Simulation summary

formula; symmetry; functional; heat of formation [eV per atom]
Ta3Ti; No. 12; DFT-r2SCAN; 0.03